At the PBEsol on r2SCAN+rVV10 geometries level, free-standing TiO₂ in the rutile structure (P42/mnm, (110) slab, thickness = 4 cation layers) (2×1 cell, 1 × (O → 2 Cl) on each face, 38 Å² cell) (remark: not checked against measurements; these methods wrongly put other TiO2 phases below rutile) shows an energy relative to the bulk rutile (P42/mnm) phase and free HCl and H2O at 0 K of 76.4 meV per cation.